Computed values

## an O vacancy holding one H in amorphous In-Ga oxide (In:Ga = 1:5), mean over sites
r²SCAN + transition-state theory results
remark: a learned potential made the glass; not checked against measurements
base-10 logarithm of the transition-state-theory rate (per second) of the lowest-barrier H hop between metal neighbors, q = +1, 100 °C: -6.1
base-10 logarithm of the transition-state-theory rate (per second) of the lowest-barrier H hop between metal neighbors, q = +1, 250 °C: -0.6
base-10 logarithm of the transition-state-theory rate (per second) of the lowest-barrier H hop between metal neighbors, q = +1, 400 °C: 2.5

## H2 as a molecular interstitial in an amorphous oxide with cation composition In:Zn = 1:1, mean over sites beside voids
DD-PBE0 + transition-state theory with r²SCAN prefactors results
remark: a learned potential made the glass; not checked against measurements
log₁₀(k/s⁻¹), H2 to M–H + hydroxyl via the lowest barrier, charge state 0, 100 °C: 7.3
log₁₀(k/s⁻¹), H2 to M–H + hydroxyl via the lowest barrier, charge state 0, 250 °C: 8.6
log₁₀(k/s⁻¹), H2 to M–H + hydroxyl via the lowest barrier, charge state 0, 400 °C: 9.4

## V_O+2H complex in a-InGaZnO (In:Ga:Zn = 1:3:2), mean over sites
r²SCAN + transition-state theory results
remark: a learned potential made the glass; not checked against measurements
log₁₀(k/s⁻¹), 2 M–H → M–H + hydroxyl via the lowest barrier, charge state 0, 100 °C: -3.8
log₁₀(k/s⁻¹), 2 M–H → M–H + hydroxyl via the lowest barrier, charge state 0, 250 °C: 1.1
log₁₀(k/s⁻¹), 2 M–H → M–H + hydroxyl via the lowest barrier, charge state 0, 400 °C: 4.0

## H_i defect in amorphous Ga-Zn oxide, cation ratio Ga:Zn = 1:2, mean over sites
HSE06 (relaxed in HSE06) + transition-state theory with r²SCAN prefactors results
remark: a learned potential made the glass; not checked against measurements
base-10 logarithm of the transition-state-theory rate (per second) of the lowest-barrier proton migration step to another O, q = +1, 100 °C: 5.9
base-10 logarithm of the transition-state-theory rate (per second) of the lowest-barrier proton migration step to another O, q = +1, 250 °C: 8.0
base-10 logarithm of the transition-state-theory rate (per second) of the lowest-barrier proton migration step to another O, q = +1, 400 °C: 9.1

## V_O containing one H in amorphous In_1Ga_3Zn_6O_x, mean over sites
HISS + transition-state theory with r²SCAN prefactors results
remark: a learned potential made the glass; not checked against measurements
base-10 logarithm of the transition-state-theory rate (per second) of the lowest-barrier H hop between metal neighbors, q = +1, 100 °C: -7.8
base-10 logarithm of the transition-state-theory rate (per second) of the lowest-barrier H hop between metal neighbors, q = +1, 250 °C: -1.8
base-10 logarithm of the transition-state-theory rate (per second) of the lowest-barrier H hop between metal neighbors, q = +1, 400 °C: 1.5

## H_i defect in amorphous In-Ga oxide, cation ratio In:Ga = 1:1, mean over sites
HISS + transition-state theory with r²SCAN prefactors results
remark: a learned potential made the glass; not checked against measurements; only 9 of 32 sites gave a value; in r2SCAN it would probably ionise first at some sites; a larger cell would probably lower r2SCAN's barrier at some sites
log10(rate/s⁻¹) at T = 100 °C, hydroxyl formation from H bound to metal, lowest-barrier hop, defect charge -1: -3.9
log10(rate/s⁻¹) at T = 250 °C, hydroxyl formation from H bound to metal, lowest-barrier hop, defect charge -1: 1.0
log10(rate/s⁻¹) at T = 400 °C, hydroxyl formation from H bound to metal, lowest-barrier hop, defect charge -1: 3.8

## interstitial H2 molecule in InGaZnO4 (amorphous, 270 K/ps cooling), mean over sites beside voids
r²SCAN + transition-state theory results
remark: a learned potential made the glass; not checked against measurements
log10 of the lowest-barrier hop rate per second for H2 migration, charge 0, at 100 °C: 2.8
log10 of the lowest-barrier hop rate per second for H2 migration, charge 0, at 250 °C: 5.5
log10 of the lowest-barrier hop rate per second for H2 migration, charge 0, at 400 °C: 7.0

## V_O+2H complex in a-InGaZnO (In:Ga:Zn = 3:2:1), mean over sites
HSE06 + transition-state theory with r²SCAN prefactors results
remark: a learned potential made the glass; not checked against measurements; in r2SCAN it would probably ionise first at some sites
base-10 logarithm of the transition-state-theory rate (per second) of the lowest-barrier H hop between metal neighbors, q = 0, 100 °C: 1.5
base-10 logarithm of the transition-state-theory rate (per second) of the lowest-barrier H hop between metal neighbors, q = 0, 250 °C: 4.7
base-10 logarithm of the transition-state-theory rate (per second) of the lowest-barrier H hop between metal neighbors, q = 0, 400 °C: 6.4